Calculated properties

crystal & symmetry & theory & mean electron effective mass [electron masses] \\
\hline
Bi2Sb4O8S & P-1 & PBEsol & 0.55 \\